Al₂CS [#122] by r²SCAN → density 2.67 g/cm³, energy relative to competing phases -23 meV/atom, E_coh 5.16 eV per atom